Simulation summary

PET-MAD-S 1.6 (machine-learned potential) gives Ca3WN3 in P63/m a C<sub>44</sub> of 45.63 GPa, an isotropic Poisson ratio (VRH) of 0.323, a longitudinal sound speed in the polycrystalline material of 4.441 km s⁻¹, a transverse elastic wave velocity in the polycrystal of 2.270 km s⁻¹ and a Debye temperature Θ<sub>D</sub> from the average sound velocity of 293.3 K.
HISS predicts that the Cd<sub>2</sub>HgS<sub>2</sub>Se(1 0 0) surface in Cmc2<sub>1</sub> (6.3 Å film) has a theoretical direct band gap of 2.723 eV.
DFT-r2SCAN predicts that a germanium-for-carbon substitution in discandium carbide in P-3m1 (5.56% Ge) has an a of 3.353 Å, a cell parameter along the c axis of 5.676 Å, an average distance from the dopant site to its 6 nearest neighbors of 2.547 Å and a relative change in mean atomic volume of 2.096 %.
HSEsol predicts that the (010) surface of InGa2AsSb2 in Cm (6.5 Å film) has a theoretical VBM–CBM gap of 0.66 eV.
PBEsol+D3(BJ) predicts that ordered Mg<sub>0.25</sub>Cd<sub>0.75</sub>S<sub>0.25</sub>Se<sub>0.75</sub> in Cm has an orientationally averaged effective hole mass (harmonic average) of 0.277 mₑ.
DFT-HSE06 predicts that a neutral missing oxygen atom (3-fold site) in Na<sub>2</sub>Li<sub>2</sub>IrO<sub>4</sub> in C2/m (27-atom cell, from the pure elements) (remark: doubtful: it includes the strain energy of another functional's geometry) has a defect formation energy of 3.07 eV.
DFT-PBEsol gives the (11-20) surface of SrCuBi in P-6m2 (18.2 Å film) a density of states within about 0.2 eV of the Fermi energy of 0.249 states/eV per atom.
DFT-HSE06 predicts that AgAlSnSe<sub>4</sub> in Imma has a theoretical widest band gap in the vicinity of the Fermi level of 0.646 eV and a theoretical gap between the highest occupied and lowest unoccupied levels of 0.646 eV. Experiment gives AgAlSnSe4 (tetragonal) a band gap of 1.85 eV.
DFT-PBEsol predicts that a neutral Sn-on-S antisite (3-fold site) in a sheet of Sn2S3 (30-atom cell) (remark: doubtful) has a conduction band minimum below the vacuum level of 5.22 eV.
DFT-PBEsol gives a neutral missing barium atom in BaCu<sub>4</sub>As<sub>2</sub> in R-3m (28-atom cell, from the pure elements) a defect formation energy of 2.67 eV.
DFT (LDA) gives Cs4TlCl5 in I4 (remark: doubtful) an orientationally averaged effective hole mass (harmonic average) of 2.474 mₑ.
DFT-PBEsol predicts that a nitrogen-for-oxygen substitution (site 2 of 3) in Pd<sub>4</sub>AgO<sub>8</sub> in C2/m (1 in 16) has a density of states within about 0.4 eV of the Fermi energy of 0.378 states/eV per atom.